Calculated properties

hexagonal WSi2 (P6222), Br substituting for Si, 1 in 18 | WC (remark: doubtful: it includes the strain energy of another functional's geometry) | substitution energy: 4.75 eV
B3PAsSb (Cm), (010) slab, t_film = 5.1 Å | MS1 | work function: 5.56 eV
MoAl5 (P6322), Hf substituting for Mo, 1 in 8 | r²SCAN | DOS near EF (about ±0.4 eV): 0.220 states/eV per atom
Zn2SiF8 (C2/m), substitutional oxygen impurity at the fluorine site (2-fold site), sublattice concentration 1/24 | HSE06 (remark: doubtful: it includes the strain energy of another functional's geometry) | substitution energy: 3.47 eV